Relaxed structures from a DFT study of these cases:
- tetrakis(dimethylamido)hafnium adsorbed on a full inhibitor layer of (dimethylamino)trimethylsilane (bound by SiMe3(NMe2) + H* → SiC3H9* + C2H7N; 2.3 per nm²) on hydroxylated rutile SnO2(110), with 4.7 terminal OH and 4.7 bridging OH per nm²
- the reaction O-[C3H9Si]* + Hf(NMe2)4 → O-Hf(NMe2)3* + [C3H9Si]NMe2 (Hf(NMe2)4 = tetrakis(dimethylamido)hafnium) at a full inhibitor layer of (dimethylamino)trimethylsilane (bound by SiMe3(NMe2) + H* → SiC3H9* + C2H7N; 2.3 per nm²) on hydroxylated rutile SnO2(110), with 4.7 terminal OH and 4.7 bridging OH per nm²
- the reaction O-H* + Hf(NMe2)4 → O-Hf(NMe2)3* + HNMe2 (Hf(NMe2)4 = tetrakis(dimethylamido)hafnium) at a full inhibitor layer of (dimethylamino)trimethylsilane (bound by SiMe3(NMe2) + H* → SiC3H9* + C2H7N; 2.3 per nm²) on hydroxylated rutile SnO2(110), with 4.7 terminal OH and 4.7 bridging OH per nm²
- tetrakis(dimethylamido)hafnium adsorbed on a full inhibitor layer of (dimethylamino)trimethylsilane (bound by SiMe3(NMe2) + H* → SiC3H9* + C2H7N; 2.3 per nm²), less one molecule per cell, on hydroxylated rutile SnO2(110), with 4.7 terminal OH and 4.7 bridging OH per nm²
- the reaction O-H* + Hf(NMe2)4 → O-Hf(NMe2)3* + HNMe2 (Hf(NMe2)4 = tetrakis(dimethylamido)hafnium) at a full inhibitor layer of (dimethylamino)trimethylsilane (bound by SiMe3(NMe2) + H* → SiC3H9* + C2H7N; 2.3 per nm²), less one molecule per cell, on hydroxylated rutile SnO2(110), with 4.7 terminal OH and 4.7 bridging OH per nm²
- the reaction O-[C3H9Si]* + Hf(NMe2)4 → O-Hf(NMe2)3* + [C3H9Si]NMe2 (Hf(NMe2)4 = tetrakis(dimethylamido)hafnium) at a full inhibitor layer of (dimethylamino)trimethylsilane (bound by SiMe3(NMe2) + H* → SiC3H9* + C2H7N; 2.3 per nm²), less one molecule per cell, on hydroxylated rutile SnO2(110), with 4.7 terminal OH and 4.7 bridging OH per nm²

They can include metastable forms and reference structures, such as a clean host or a free molecule. Learned potentials proposed many of the starting structures, and made any amorphous part.

A slab (C17H72HfN4O108Si3Sn48), relaxed in r2SCAN+rVV10 with the first 90 atoms held:
253
Lattice="11.7086 0 0 4.0184 10.9974 0 0 0 37.5" pbc="T T F"
H 0.828 0.143 6.003
H 3.453 1.976 6.006
H 6.062 3.806 6
H 8.692 5.643 6.003
H 11.317 7.475 6.007
H 13.927 9.304 6.001
O 2.922 1.295 6.444
O 5.537 3.125 6.444
O 8.164 4.962 6.444
O 10.786 6.794 6.445
O 13.402 8.622 6.445
O 4.319 10.459 6.444
H 6.565 1.755 6.693
H 9.187 3.588 6.692
H 11.807 5.422 6.694
H 2.718 7.256 6.695
H 5.341 9.089 6.694
H 7.963 10.921 6.693
O 7.095 1.01 7.107
O 9.716 2.843 7.107
O 12.337 4.676 7.109
O 3.249 6.51 7.108
O 5.871 8.343 7.108
O 8.492 10.176 7.108
O 9.669 0.12 8.24
O 12.29 1.953 8.241
O 3.202 3.786 8.242
O 5.824 5.619 8.24
O 8.445 7.452 8.241
O 11.066 9.284 8.242
Sn 2.659 1.777 8.392
Sn 5.279 3.61 8.392
Sn 7.901 5.443 8.391
Sn 10.522 7.275 8.392
Sn 13.143 9.109 8.392
Sn 4.056 10.942 8.392
Sn 8.5 1.793 8.465
Sn 11.122 3.626 8.466
Sn 2.034 5.459 8.466
Sn 4.655 7.292 8.465
Sn 7.277 9.125 8.466
Sn 9.898 10.958 8.466
O 4.719 1.633 8.638
O 7.339 3.466 8.635
O 9.961 5.299 8.638
O 12.582 7.132 8.639
O 3.494 8.965 8.635
O 6.116 10.798 8.637
O 7.262 0.776 9.745
O 9.883 2.609 9.745
O 12.504 4.442 9.746
O 3.417 6.274 9.745
O 6.038 8.107 9.745
O 8.659 9.94 9.746
O 11.658 0.071 10.449
O 2.571 1.904 10.45
O 5.192 3.738 10.449
O 7.813 5.571 10.449
O 10.434 7.403 10.45
O 13.055 9.236 10.45
Sn 1.314 0.911 11.747
O 5.114 1.058 11.712
Sn 3.936 2.744 11.747
O 7.735 2.891 11.712
Sn 6.556 4.577 11.747
O 10.356 4.724 11.713
Sn 9.178 6.41 11.747
O 12.977 6.557 11.713
Sn 11.799 8.243 11.747
O 3.89 8.39 11.713
Sn 14.42 10.076 11.748
O 6.511 10.223 11.714
Sn 7.173 0.905 11.802
Sn 9.794 2.737 11.802
Sn 12.415 4.57 11.802
Sn 3.328 6.403 11.802
Sn 5.949 8.236 11.802
Sn 8.57 10.069 11.803
O 9.226 0.759 11.857
O 11.847 2.592 11.857
O 2.76 4.425 11.858
O 5.381 6.258 11.858
O 8.002 8.091 11.858
O 10.623 9.924 11.857
O 2.657 1.782 13.054
O 5.278 3.615 13.054
O 7.899 5.448 13.054
O 10.52 7.281 13.055
O 13.141 9.114 13.055
O 4.054 10.947 13.054
O 7.122 0.977 13.854
O 9.743 2.81 13.853
O 12.367 4.642 13.858
O 3.278 6.478 13.859
O 5.893 8.307 13.855
O 8.518 10.142 13.852
O 5.793 5.664 15.047
Sn 11.692 0.019 15.094
O 9.64 0.162 15.052
Sn 2.606 1.857 15.09
O 12.26 1.998 15.058
Sn 5.23 3.686 15.094
O 3.179 3.837 15.055
Sn 7.846 5.518 15.094
Sn 10.472 7.352 15.093
O 8.417 7.496 15.056
Sn 13.093 9.183 15.099
O 11.04 9.331 15.057
Sn 5.843 0.014 15.156
O 4.665 1.701 15.198
Sn 8.468 1.846 15.157
O 7.287 3.531 15.206
Sn 11.083 3.68 15.162
O 9.905 5.366 15.203
Sn 13.714 5.518 15.165
O 12.531 7.199 15.204
Sn 4.618 7.342 15.166
O 3.443 9.031 15.21
Sn 7.237 9.176 15.152
O 6.061 10.865 15.205
O 7.214 0.849 16.462
O 9.827 2.676 16.468
O 12.456 4.524 16.462
O 3.362 6.369 16.494
O 5.985 8.175 16.467
O 8.604 10.006 16.454
O 2.512 2.003 17.146
O 11.594 0.143 17.16
O 5.14 3.831 17.161
O 7.74 5.649 17.155
O 10.399 7.471 17.155
O 13.014 9.3 17.169
O 5.049 1.126 18.222
O 10.291 4.772 18.235
O 7.691 2.949 18.324
O 12.941 6.63 18.33
O 6.437 10.281 18.256
Sn 1.279 0.972 18.402
Sn 3.903 2.803 18.424
Sn 6.522 4.623 18.438
Sn 9.15 6.451 18.405
Sn 11.761 8.295 18.445
O 3.87 8.471 18.361
Sn 14.381 10.134 18.439
Sn 7.109 0.97 18.511
Sn 9.741 2.802 18.537
Sn 12.363 4.642 18.501
Sn 5.919 8.31 18.518
Sn 8.508 10.147 18.501
Sn 3.281 6.482 18.57
O 9.191 0.803 18.695
O 11.814 2.628 18.668
O 2.736 4.477 18.701
O 5.363 6.311 18.745
O 7.98 8.123 18.668
O 10.583 9.955 18.671
O 2.689 1.735 19.768
O 5.313 3.564 19.8
O 7.952 5.391 19.772
O 10.537 7.232 19.798
O 13.16 9.103 19.809
O 4.08 10.954 19.799
H 3.228 0.968 20.131
H 5.831 2.793 20.196
H 8.486 4.657 20.189
H 11.066 6.469 20.187
H 13.7 8.363 20.211
H 4.596 10.265 20.273
O 11.984 5.039 20.435
O 8.156 10.554 20.42
O 6.729 1.366 20.451
O 9.528 3.307 20.499
O 3.031 7.018 20.505
O 5.847 8.786 20.571
H 11.312 4.4 20.724
H 6.09 0.716 20.788
H 5.243 8.166 21.01
H 9.095 0.343 21.524
H 7.009 6.561 21.474
H 2.479 4.148 21.662
H 10.211 9.091 21.785
H 10.776 0.7 21.947
H 4.172 4.493 22.042
Si 9.368 2.744 22.054
H 7.121 3.844 22.098
Si 2.796 6.55 22.073
Hf 7.41 9.775 22.099
C 9.735 0.924 22.192
H 3.099 1.726 22.24
C 3.139 4.739 22.301
H 12.002 6.448 22.264
H 12.622 8.108 22.356
H 1.365 1.915 22.504
C 7.295 6.579 22.523
H 8.275 6.079 22.606
C 12.807 7.07 22.649
H 11.197 10.294 22.633
C 7.656 3.123 22.721
C 10.342 9.607 22.743
H 7.044 2.222 22.756
H 11.626 3.613 22.782
C 2.281 1.471 22.915
H 4.996 7.524 22.929
N 7.334 7.923 23.029
H 3.637 8.652 23.023
N 2.164 0.036 23.092
C 10.587 3.706 23.108
H 10.343 4.773 23.126
H 6.583 5.957 23.089
C 3.926 7.601 23.13
N 9.141 10.3 23.142
H 9.546 0.59 23.218
H 2.969 4.438 23.339
H 10.632 8.848 23.487
H 7.718 3.547 23.727
H 12.772 7.041 23.741
H 2.488 1.966 23.875
H 0.261 0.066 24.022
H 10.535 3.349 24.141
H 3.787 7.342 24.184
C 5.305 10.71 24.199
H 6.109 0.714 24.357
H 5.26 9.633 24.363
C 9.308 10.975 24.4
C 7.558 7.927 24.459
H 4.374 0.503 24.68
H 8.524 7.468 24.722
H 7.564 8.942 24.864
H 6.773 7.359 24.982
H 12.515 9.522 24.98
H 1.639 0.188 25.128
H 10.728 6.817 25.144
H 9.574 10.267 25.204
H 13.828 8.516 25.59
H 12.121 5.998 25.843
C 12.989 9.149 25.891
C 11.248 6.611 26.082
H 13.411 10.001 26.428
H 10.592 6 26.706
Si 11.791 8.176 26.946
N 10.389 9.166 27.23
H 8.991 7.599 27.257
H 11.48 10.958 27.338
H 5.71 0.153 27.421
H 8.299 9.218 27.385
C 9.144 8.587 27.691
C 10.566 10.515 27.734
H 13.528 7.085 28.365
C 12.647 7.705 28.548
H 9.097 8.491 28.789
H 10.613 10.553 28.834
H 12.976 8.589 29.099
H 11.977 7.139 29.201

A slab (C17H72HfN4O108Si3Sn48), relaxed in r2SCAN+rVV10 with the first 90 atoms held:
253
Lattice="11.7086 0 0 4.0184 10.9974 0 0 0 37.5" pbc="T T F"
H 0.828 0.143 6.003
H 3.453 1.976 6.006
H 6.062 3.806 6
H 8.692 5.643 6.003
H 11.317 7.475 6.007
H 13.927 9.304 6.001
O 2.922 1.295 6.444
O 5.537 3.125 6.444
O 8.164 4.962 6.444
O 10.786 6.794 6.445
O 13.402 8.622 6.445
O 4.319 10.459 6.444
H 6.565 1.755 6.693
H 9.187 3.588 6.692
H 11.807 5.422 6.694
H 2.718 7.256 6.695
H 5.341 9.089 6.694
H 7.963 10.921 6.693
O 7.095 1.01 7.107
O 9.716 2.843 7.107
O 12.337 4.676 7.109
O 3.249 6.51 7.108
O 5.871 8.343 7.108
O 8.492 10.176 7.108
O 9.669 0.12 8.24
O 12.29 1.953 8.241
O 3.202 3.786 8.242
O 5.824 5.619 8.24
O 8.445 7.452 8.241
O 11.066 9.284 8.242
Sn 2.659 1.777 8.392
Sn 5.279 3.61 8.392
Sn 7.901 5.443 8.391
Sn 10.522 7.275 8.392
Sn 13.143 9.109 8.392
Sn 4.056 10.942 8.392
Sn 8.5 1.793 8.465
Sn 11.122 3.626 8.466
Sn 2.034 5.459 8.466
Sn 4.655 7.292 8.465
Sn 7.277 9.125 8.466
Sn 9.898 10.958 8.466
O 4.719 1.633 8.638
O 7.339 3.466 8.635
O 9.961 5.299 8.638
O 12.582 7.132 8.639
O 3.494 8.965 8.635
O 6.116 10.798 8.637
O 7.262 0.776 9.745
O 9.883 2.609 9.745
O 12.504 4.442 9.746
O 3.417 6.274 9.745
O 6.038 8.107 9.745
O 8.659 9.94 9.746
O 11.658 0.071 10.449
O 2.571 1.904 10.45
O 5.192 3.738 10.449
O 7.813 5.571 10.449
O 10.434 7.403 10.45
O 13.055 9.236 10.45
Sn 1.314 0.911 11.747
O 5.114 1.058 11.712
Sn 3.936 2.744 11.747
O 7.735 2.891 11.712
Sn 6.556 4.577 11.747
O 10.356 4.724 11.713
Sn 9.178 6.41 11.747
O 12.977 6.557 11.713
Sn 11.799 8.243 11.747
O 3.89 8.39 11.713
Sn 14.42 10.076 11.748
O 6.511 10.223 11.714
Sn 7.173 0.905 11.802
Sn 9.794 2.737 11.802
Sn 12.415 4.57 11.802
Sn 3.328 6.403 11.802
Sn 5.949 8.236 11.802
Sn 8.57 10.069 11.803
O 9.226 0.759 11.857
O 11.847 2.592 11.857
O 2.76 4.425 11.858
O 5.381 6.258 11.858
O 8.002 8.091 11.858
O 10.623 9.924 11.857
O 2.657 1.782 13.054
O 5.278 3.615 13.054
O 7.899 5.448 13.054
O 10.52 7.281 13.055
O 13.141 9.114 13.055
O 4.054 10.947 13.054
O 7.125 0.977 13.861
O 9.745 2.809 13.861
O 12.366 4.64 13.865
O 3.274 6.475 13.862
O 5.893 8.308 13.856
O 8.523 10.144 13.856
Sn 11.693 0.019 15.094
O 9.641 0.162 15.075
Sn 2.607 1.855 15.091
O 12.261 1.998 15.081
Sn 5.231 3.685 15.095
O 3.178 3.836 15.079
Sn 7.848 5.517 15.093
O 5.793 5.665 15.066
Sn 10.472 7.351 15.091
O 8.416 7.497 15.072
Sn 7.24 9.178 15.14
Sn 13.094 9.183 15.097
O 11.04 9.332 15.078
Sn 5.846 0.017 15.159
O 4.665 1.7 15.218
Sn 8.469 1.847 15.163
O 7.288 3.532 15.223
Sn 11.082 3.68 15.168
O 9.905 5.366 15.22
Sn 13.71 5.516 15.167
O 12.531 7.2 15.222
Sn 4.616 7.342 15.156
O 3.444 9.031 15.226
O 6.062 10.864 15.224
O 7.206 0.859 16.483
O 9.826 2.676 16.487
O 12.452 4.53 16.48
O 3.362 6.374 16.5
O 5.983 8.188 16.464
O 8.596 10.013 16.465
O 11.6 0.136 17.179
O 2.518 1.987 17.163
O 5.148 3.821 17.175
O 7.743 5.648 17.169
O 10.397 7.473 17.163
O 13.02 9.3 17.184
O 5.038 1.117 18.288
O 10.286 4.773 18.265
O 6.439 10.276 18.347
Sn 1.274 0.977 18.413
Sn 3.9 2.808 18.43
O 7.693 2.954 18.369
Sn 9.149 6.451 18.408
O 12.95 6.635 18.365
Sn 11.763 8.295 18.442
O 3.877 8.474 18.416
Sn 7.112 0.973 18.525
Sn 9.744 2.802 18.548
Sn 6.525 4.626 18.452
Sn 12.36 4.65 18.515
Sn 5.925 8.294 18.492
Sn 8.518 10.136 18.5
Sn 14.379 10.135 18.452
Sn 3.29 6.472 18.56
O 9.191 0.802 18.732
O 11.817 2.635 18.707
O 2.728 4.471 18.719
O 5.369 6.31 18.735
O 7.981 8.123 18.702
O 10.587 9.957 18.702
O 2.676 1.749 19.802
O 5.309 3.57 19.82
O 7.929 5.43 19.819
O 10.545 7.235 19.804
O 13.159 9.095 19.84
O 4.07 10.965 19.832
H 3.203 1.001 20.175
H 5.828 2.802 20.21
H 8.463 4.692 20.219
H 11.08 6.457 20.177
H 13.684 8.363 20.249
H 4.569 10.268 20.299
O 6.714 1.349 20.482
O 9.533 3.31 20.526
O 11.951 5.086 20.455
O 3.117 6.925 20.528
O 8.201 10.46 20.477
O 5.855 8.655 20.622
H 6.032 0.711 20.746
H 11.273 4.448 20.735
H 5.224 8.004 20.971
H 8.954 0.358 21.515
H 2.164 4.002 21.529
H 9.098 7.041 21.569
H 10.398 9.328 21.596
H 3.908 4.044 21.833
H 10.657 0.621 21.89
Si 2.945 6.299 22.036
Hf 7.348 9.571 21.983
Si 9.382 2.732 22.063
C 2.942 4.447 22.147
C 9.639 0.891 22.177
H 12.236 6.762 22.236
H 3.295 1.491 22.343
H 7.24 4.031 22.255
H 1.566 1.797 22.505
H 5.365 6.479 22.648
C 8.82 6.872 22.608
C 10.454 9.716 22.614
H 11.151 10.565 22.618
H 7.015 2.353 22.702
H 11.71 3.361 22.744
H 8.448 5.845 22.702
H 13.195 8.165 22.749
C 7.705 3.194 22.783
C 13.126 7.073 22.786
C 2.416 1.271 22.953
C 4.424 6.885 23.035
N 7.827 7.82 23.044
H 4.488 7.976 23.019
N 6.197 10.837 23.05
C 10.701 3.565 23.112
H 10.586 4.652 23.147
N 9.161 10.124 23.099
H 9.467 0.551 23.204
H 2.771 4.152 23.188
H 9.736 6.944 23.219
H 10.889 8.94 23.262
H 0.184 0.014 23.74
H 7.797 3.476 23.836
H 12.998 6.781 23.83
H 2.594 1.703 23.949
C 5.161 10.558 24.025
H 10.645 3.197 24.142
H 4.345 6.581 24.083
H 4.996 9.487 24.142
C 7.514 7.652 24.444
C 9.218 10.621 24.444
H 5.855 0.507 24.488
H 7.087 6.657 24.633
H 6.795 8.399 24.787
H 12.833 9.573 24.828
H 8.225 10.902 24.794
H 5.434 10.963 25.012
H 8.42 7.744 25.064
H 9.662 9.881 25.13
H 11.052 6.844 25.412
H 14.162 8.562 25.385
C 13.378 9.248 25.717
H 12.516 6.108 26.061
H 13.875 10.121 26.148
C 11.663 6.743 26.313
H 7.858 0.218 26.847
Si 12.257 8.397 26.948
H 6.118 0.378 27.095
H 11.076 6.204 27.06
N 10.863 9.409 27.192
C 11.032 10.831 27.419
H 8.789 9.42 27.513
H 9.554 7.836 27.665
C 9.687 8.898 27.869
H 14.1 7.488 28.355
H 7.175 0.079 28.481
C 13.221 8.114 28.532
H 9.731 9.034 28.961
H 13.571 9.058 28.958
H 12.611 7.615 29.289

A slab (C12H57HfN3O108Si2Sn48), relaxed in r2SCAN+rVV10 with the first 90 atoms held:
231
Lattice="11.7086 0 0 4.0184 10.9974 0 0 0 37.5" pbc="T T F"
H 0.828 0.143 6.003
H 3.453 1.976 6.006
H 6.062 3.806 6
H 8.692 5.643 6.003
H 11.317 7.475 6.007
H 13.927 9.304 6.001
O 2.922 1.295 6.444
O 5.537 3.125 6.444
O 8.164 4.962 6.444
O 10.786 6.794 6.445
O 13.402 8.622 6.445
O 4.319 10.459 6.444
H 6.565 1.755 6.693
H 9.187 3.588 6.692
H 11.807 5.422 6.694
H 2.718 7.256 6.695
H 5.341 9.089 6.694
H 7.963 10.921 6.693
O 7.095 1.01 7.107
O 9.716 2.843 7.107
O 12.337 4.676 7.109
O 3.249 6.51 7.108
O 5.871 8.343 7.108
O 8.492 10.176 7.108
O 9.669 0.12 8.24
O 12.29 1.953 8.241
O 3.202 3.786 8.242
O 5.824 5.619 8.24
O 8.445 7.452 8.241
O 11.066 9.284 8.242
Sn 2.659 1.777 8.392
Sn 5.279 3.61 8.392
Sn 7.901 5.443 8.391
Sn 10.522 7.275 8.392
Sn 13.143 9.109 8.392
Sn 4.056 10.942 8.392
Sn 8.5 1.793 8.465
Sn 11.122 3.626 8.466
Sn 2.034 5.459 8.466
Sn 4.655 7.292 8.465
Sn 7.277 9.125 8.466
Sn 9.898 10.958 8.466
O 4.719 1.633 8.638
O 7.339 3.466 8.635
O 9.961 5.299 8.638
O 12.582 7.132 8.639
O 3.494 8.965 8.635
O 6.116 10.798 8.637
O 7.262 0.776 9.745
O 9.883 2.609 9.745
O 12.504 4.442 9.746
O 3.417 6.274 9.745
O 6.038 8.107 9.745
O 8.659 9.94 9.746
O 11.658 0.071 10.449
O 2.571 1.904 10.45
O 5.192 3.738 10.449
O 7.813 5.571 10.449
O 10.434 7.403 10.45
O 13.055 9.236 10.45
Sn 1.314 0.911 11.747
O 5.114 1.058 11.712
Sn 3.936 2.744 11.747
O 7.735 2.891 11.712
Sn 6.556 4.577 11.747
O 10.356 4.724 11.713
Sn 9.178 6.41 11.747
O 12.977 6.557 11.713
Sn 11.799 8.243 11.747
O 3.89 8.39 11.713
Sn 14.42 10.076 11.748
O 6.511 10.223 11.714
Sn 7.173 0.905 11.802
Sn 9.794 2.737 11.802
Sn 12.415 4.57 11.802
Sn 3.328 6.403 11.802
Sn 5.949 8.236 11.802
Sn 8.57 10.069 11.803
O 9.226 0.759 11.857
O 11.847 2.592 11.857
O 2.76 4.425 11.858
O 5.381 6.258 11.858
O 8.002 8.091 11.858
O 10.623 9.924 11.857
O 2.657 1.782 13.054
O 5.278 3.615 13.054
O 7.899 5.448 13.054
O 10.52 7.281 13.055
O 13.141 9.114 13.055
O 4.054 10.947 13.054
O 7.121 0.977 13.853
O 9.743 2.811 13.852
O 12.368 4.643 13.858
O 3.278 6.478 13.859
O 5.893 8.308 13.856
O 8.517 10.142 13.852
O 5.793 5.664 15.046
Sn 11.692 0.02 15.095
O 9.641 0.163 15.05
Sn 2.606 1.857 15.09
O 12.259 1.999 15.056
Sn 5.23 3.686 15.093
O 3.178 3.837 15.054
Sn 7.846 5.519 15.093
Sn 10.472 7.352 15.093
O 8.417 7.497 15.055
Sn 13.093 9.184 15.1
O 11.04 9.331 15.056
Sn 5.842 0.014 15.157
O 4.665 1.702 15.196
Sn 8.468 1.846 15.155
O 7.287 3.531 15.205
Sn 11.083 3.681 15.161
O 9.906 5.366 15.201
Sn 13.715 5.519 15.165
O 12.531 7.199 15.203
Sn 4.619 7.344 15.168
O 3.443 9.032 15.211
Sn 7.237 9.176 15.155
O 6.061 10.866 15.206
O 7.216 0.848 16.459
O 9.829 2.674 16.465
O 12.457 4.523 16.461
O 3.363 6.37 16.495
O 5.983 8.179 16.471
O 8.604 10.007 16.456
O 2.51 2.003 17.145
O 11.594 0.143 17.163
O 5.138 3.834 17.157
O 7.738 5.653 17.151
O 10.398 7.473 17.153
O 13.016 9.301 17.17
O 5.049 1.127 18.213
O 10.291 4.773 18.226
O 7.691 2.949 18.312
O 12.939 6.632 18.32
O 6.44 10.281 18.268
Sn 1.28 0.973 18.404
Sn 3.903 2.804 18.421
Sn 6.521 4.622 18.434
Sn 9.149 6.452 18.403
Sn 11.76 8.296 18.444
O 3.872 8.471 18.37
Sn 14.381 10.134 18.444
Sn 7.109 0.972 18.507
Sn 9.741 2.803 18.532
Sn 12.361 4.646 18.5
Sn 5.921 8.31 18.527
Sn 8.511 10.148 18.505
Sn 3.279 6.482 18.571
O 9.192 0.803 18.696
O 11.815 2.631 18.671
O 2.732 4.477 18.699
O 5.362 6.311 18.744
O 7.981 8.124 18.667
O 10.586 9.959 18.667
O 2.695 1.736 19.765
O 5.313 3.564 19.795
O 7.953 5.38 19.76
O 10.533 7.235 19.793
O 13.158 9.101 19.81
O 4.083 10.954 19.802
H 3.24 0.971 20.126
H 5.832 2.791 20.189
H 8.49 4.645 20.178
H 11.063 6.468 20.178
H 13.692 8.358 20.216
H 4.6 10.268 20.279
O 6.722 1.377 20.444
O 11.972 5.063 20.431
O 8.18 10.57 20.425
O 9.524 3.315 20.491
O 3.007 7.005 20.505
O 5.865 8.788 20.58
H 11.305 4.422 20.729
H 6.074 0.731 20.774
H 5.271 8.171 21.033
H 7.214 6.708 21.384
H 9.068 0.353 21.527
H 2.318 4.136 21.669
H 10.76 0.693 21.915
H 4.047 4.39 21.949
H 10.301 9.314 21.911
Si 9.371 2.751 22.047
H 7.134 3.863 22.092
Si 2.794 6.518 22.071
Hf 7.431 9.816 22.117
C 9.728 0.929 22.179
H 2.89 1.752 22.203
H 12.002 6.64 22.203
C 3.044 4.689 22.268
H 8.531 6.209 22.448
C 7.524 6.66 22.424
H 1.146 1.801 22.455
H 12.765 8.2 22.562
H 7.044 2.239 22.742
C 7.662 3.136 22.714
C 12.847 7.117 22.696
H 11.632 3.627 22.762
H 11.153 10.62 22.751
C 2.092 1.442 22.88
H 5.08 7.232 22.9
H 3.893 8.542 22.941
C 10.361 9.863 22.858
H 6.858 5.958 22.95
N 7.497 7.961 23.029
N 2.096 0.006 23.081
C 10.596 3.709 23.097
H 10.344 4.774 23.129
C 4.033 7.468 23.099
H 9.556 0.601 23.209
N 9.091 10.459 23.205
H 2.921 4.396 23.314
H 10.697 9.151 23.629
H 7.723 3.554 23.722
H 2.25 1.969 23.832
H 12.765 6.919 23.769
H 10.556 3.338 24.126
H 4.239 10.882 24.057
H 3.865 7.283 24.165
C 5.295 10.623 24.215
C 5.148 0.202 24.434
H 5.888 1.016 24.374
C 7.775 7.886 24.447
H 5.351 9.55 24.396
H 8.785 7.491 24.644
H 4.179 0.64 24.68
H 7.06 7.216 24.949
H 7.709 8.868 24.918
H 1.606 0.146 25.128
H 9.479 10.56 25.278
